Simulation summary

[r²SCAN] IrPd [P-6m2]: volume = 15 Å³ per atom